Calculated properties

Calculations on the reaction of adsorbed cyclo[CCH₂CH₂CHCCHCH₂CH] with adsorbed O to adsorbed cyclo[CCCH₂CH₂CCHCH₂CH] and OH on Ir(111) with rev-vdW-DF2 (remark: this method missed its lab check) yield an activation barrier from reactants adsorbed at infinite separation of 1.29 eV. Calculations on the NO overlayer on ZrSi₂(021) (Si termination, c < a < b) (slab area 0.92 × 10⁻¹⁴ cm² per cell) with RPBE//rev-vdW-DF2 (remark: not checked against measurements; the surface itself rearranges) yield a mean energy of adsorption per adsorbed species at 1.1 nm⁻² (more negative = stronger binding, zero = unbound) of -1.94 eV, a mean energy of adsorption per adsorbed species at 8.7 nm⁻² (more negative = stronger binding, zero = unbound) of -1.58 eV and a mean energy of adsorption per adsorbed species at 9.8 nm⁻² (more negative = stronger binding, zero = unbound) of -1.48 eV. With optB88-vdW//rev-vdW-DF2, we obtain for cyclo[CCCHCHCH]* to CCHCHCHC* over Si-terminated NiSi₂(111) (remark: not checked against measurements; the surface itself rearranges) an energy of reaction with all species adsorbed separately of 1.07 eV. With HSE06 on r²SCAN geometries, we obtain for an O atom (bonded to 1 In and 2 Ga at 1.85 to 2.14 Å) in amorphous In-Ga-Zn oxide (In:Ga:Zn = 1:4:1) (defect-free, quenched sample 1) (remark: such values missed their lab check; a learned potential made the glass) a C_Q(¹⁷O) of 5.95 MHz. Calculations on the gas-phase dissociative ionization e⁻ + GaH3(thf) → GaH2(thf) + H⁺ + 2 e⁻ (thf: tetrahydrofuran) with PBE0-D3(BJ)//ωB97X-D3(BJ) (remark: not checked against measurements) yield a thermochemical threshold Eth(0 K) of 17.03 eV. Calculations on a pseudomorphic Co overlayer on Mo(110) (θ = 2 ML) with r²SCAN+rVV10 yield a WF of 4.23 eV, a nearest-neighbour distance between first-layer atoms and substrate Mo atoms of 2.57 angstrom, a Bader atomic charge averaged over the first layer of -0.13 e, an absolute Hirshfeld spin moment per atom of the top layer of 2.03 μ_B and a top-layer εd relative to EF of -1.74 eV. With HSE06, we obtain for interstitial C in zinc-blende BP in F-43m (with the pure elements as reservoirs) (remark: a lower state may be missing; not checked against measurements) a midgap formation energy of 5.78 eV, a ground-state defect charge for EF − EV = Eg/2 of 0.00 e, a defect formation energy at the valence band maximum (q = +1) of 4.84 eV, a defect formation energy at the valence band maximum (q = 0) of 5.78 eV and a defect formation energy at the valence band maximum (q = -1) of 7.42 eV. With HSE06, we obtain for hafnium-site tungsten in monoclinic hafnium zirconate in P2₁ (ordered alloy) a nearest-neighbour W–O distance, charge state -4 of 2.00 angstrom and a magnitude of the W displacement from its lattice site for defect charge -4 of 0.76 angstrom.